Compound  Symmetry  Theory  Result
InAlO3  P6_3/mmc, hexagonal  r2SCAN  density ρ 5.80 g/cc; cohesive energy 5.45 eV atom⁻¹
ZrTiCr2Ge2  Pmn2_1, orthorhombic  r2SCAN  V/N 16.3 Å^3/atom
Sr2Y2O5  Pnnm, orthorhombic  r2SCAN  V/N 15.2 Å^3/atom
FeZrO2(O2)  Pc  r²SCAN+U  maximum local moment m_max 3.42 μ_B; volume magnetization μ_0M 0.00 T; min(E_non-FM) − E_FM -10 meV per magnetic atom
CsNa7S20  P2_1/c, monoclinic  HSE06  computed E_g 2.82 eV
stannite Ag2CdGeSe4  I-42m  r²SCAN+rVV10  density ρ 5.72 g/cc; formation energy ΔE_cp relative to the most competing phases 21 meV per atom; cohesive energy 3.15 eV atom⁻¹
niobium trisulfide  P2_1/m, monoclinic  r²SCAN+rVV10  V/N 18.9 Å^3/atom
BaPbO3  Imma  r2SCAN  incompressibility 117 GPa
AgHg6InSi4O4F24  C2, monoclinic  r2SCAN  V/N 12.2 Å^3/atom
SrLa2O4  I4/mmm, tetragonal  r2SCAN  formation energy -2.97 eV atom⁻¹
GaHf3N5  P21/m  r2SCAN  formation energy -1.55 eV atom⁻¹
KBa7Ni8O24  P-6m2, hexagonal  r2SCAN  incompressibility 89 GPa
In2GePo  I-42d, tetragonal  r²SCAN+rVV10  V/N 33.6 Å^3/atom
Rb2AgFeCl6  I4/m, tetragonal  r²SCAN+U+rVV10  net spin moment 0.00 μ_B/atom
GaGe2As  R3m  HSE06  computed min. direct gap 1.02 eV
Na4MgWO6  C2/c  r²SCAN+rVV10  V/N 11.1 Å^3/atom